Q: What does HSE06 hybrid DFT give for the (Mg_Ga–Hᵢ) defect complex in GaAs (gallium(III) arsenide) (charge -1, spin 1/2, about Cs symmetry, nucleus: Ga with 4 As at 2.41 to 2.47 Å, 4.86 Å from the atom with the most spin) (remark: this charge is never the stable one; not fully relaxed; the isotropic part lacks core polarization)?
A: The isotropic ⁶⁹Ga hyperfine coupling a is 195 MHz and the axial ⁶⁹Ga hyperfine coupling b (A∥ = a + 2b) is 5.24 MHz.

Task: estimate the PBEsol on HSE06 geometries result for the (Mg_Ga–Zn_Ga) defect complex in monoclinic gallium(III) oxide (charge -1, spin 1/2, on the Ga site with 4 O at a mean 1.84 Å and the Ga site with 6 O at a mean 2.00 Å, about C1 symmetry, nucleus: Ga with 4 O at 1.83 to 1.86 Å, 3.3 Å from the atom with the most spin) (remark: the isotropic part lacks core polarization).
Answer: isotropic ⁶⁹Ga hyperfine coupling a -20.5 MHz and axial ⁶⁹Ga hyperfine coupling b (A∥ = a + 2b) 0.68 MHz

Task: estimate the PBEsol on HSE06 geometries result for the (Li_Ga–Mn_Ga) defect complex in GaN (gallium(III) nitride) (charge +1, spin 1/2, about Cs symmetry, nucleus: Ga with 4 N at 1.92 to 2.00 Å, 3.17 Å from the atom with the most spin, mean of 2 alike) (remark: the ground state is unsure; may not be the lowest state of this charge; may be spin-contaminated; the isotropic part lacks core polarization).
Answer: isotropic ⁶⁹Ga hyperfine coupling a 62.9 MHz and axial ⁶⁹Ga hyperfine coupling b (A∥ = a + 2b) 6.09 MHz